Formula	System	Functional	Remark	Potential energy relative to the slab at rest and the projectile at infinity [eV]
clean α-quartz SiO2(0001) closed with siloxane bridges	one impact of a neutral 50 eV Ar atom, incident along the normal, aimed at a point 0.1 Å from the highest Si atom, on a line that passes 1.57 Å from O at the top and 1.51 Å from O 0.1 Å below the top, slab at 0 K, at the moment of the greatest force on the projectile	r2SCAN+rVV10 on r2SCAN geometries	not checked against measurements; one trajectory, not a mean	29.77
m-HfO2(-111) fluorinated to 18.3 F atoms/nm²	one impact of a neutral 50 eV Ne atom, polar angle 0°, aim 0.1 Å from highest Hf, trajectory clearing F at 1.8 Å above the top by 0.54 Å and Hf at the top by 0.10 Å, T_slab = 0 K, at F_max on the projectile	RPBE on r2SCAN geometries	not checked against measurements; one trajectory, not a mean	19.89
p(2×2) asymmetric-dimer model of clean Si(100)	one impact of a neutral 25 eV Ar atom, incident at 55° from the normal, on a line that passes 0.80 Å from Si at the top and 1.31 Å from Si 1.4 Å below the top, slab at 0 K, at the moment of the greatest force on the projectile	HSE06 on r2SCAN geometries	not checked against measurements; one trajectory, not a mean	7.14
Si0.5Ge0.5(100)-(2×1), with one Cl on each dimer atom	one impact of a neutral 25 eV Xe atom, incident along the normal, aimed at a point 0.1 Å from the highest Si atom, on a line that passes 0.64 Å from Cl 1.9 Å above the top and 0.10 Å from Si at the top, slab at 0 K, at the moment of the greatest force on the projectile	RPBE on r2SCAN geometries	not checked against measurements; one trajectory, not a mean	6.97
Mo(110) surface with θ_O = 0.5 ML in threefold hollow sites and (2×1) order	one impact of a neutral 25 eV Xe atom, incident along the normal, on a line that passes 0.97 Å from Mo 0.1 Å below the top and 1.70 Å from Mo at the top, slab at 0 K, at the moment of the greatest force on the projectile	PBEsol on r2SCAN geometries	not checked against measurements; one trajectory, not a mean	10.08
graphite(0001) surface	one impact of a neutral 80 eV Ar atom, incident along the surface normal, impact point 0.1 Å from the centre of the widest gap among the topmost atoms, path 1.32 Å from one top C and 1.36 Å from another top C, substrate at 0 K, snapshot at maximum force on the projectile	PBEsol on r2SCAN geometries	not checked against measurements; one trajectory, not a mean	26.57